DFT results

ωB97M-V//ωB97X-D3(BJ) run on gaseous MoO(NH2)2⁻, doublet, anion of: diamidooxomolybdenum finished: E_elec(S = 3/2) − E_elec(S = 1/2) = 0.35 eV
HSE06 ΔSCF on r2SCAN geometries run on amorphous InGaZnO4, In atom (with a share of the trapped electrons; neighbours O at 2.08, 2.12 and 2.30 Å; nearest metal Zn at 2.50 Å; 2.98 Å from the defect) at an O vacancy holding one H (charge -1; as H on metal; the missing O was bonded to 1 In and 3 Zn; nearest metals Zn at 1.7 Å, Zn at 1.9 Å, Zn at 2.6 Å, In at 3.1 Å and Ga at 3.3 Å) (remark: not checked against measurements; a learned potential made the glass; metals trap two of the electrons, and in HSE06 such forms are almost never as stable as charge +1; without the cell's charged background, about 0.2 eV higher per unit of positive charge) finished: In 3d XPS binding energy shift vs. the mean over In atoms in the defect-free film = -0.15 eV